compound & system & theory & remark & desorption energy of the gaseous product [eV] \\
\hline
amorphous SiO2 with 4.1 F per nm² & etch step (*O)SiF3 + NF3(g) → *ONF2 + SiF4(g) (NF3 breaking the last Si-O back bond; once the site has reacted with 1 HF), at the Si that starts bonded to F at 1.56, F at 1.57, F at 1.57 and O at 1.61 Å, whose 1.61 Å bond breaks, 1.45 nm² cell & HSE06-D3(BJ)//r²SCAN+rVV10 & not checked against measurements; a better way to the gas may need less; one patch of a glass that a learned potential made; one site of one small amorphous model; the surface is metastable, as it has a lower form & 0.29 \\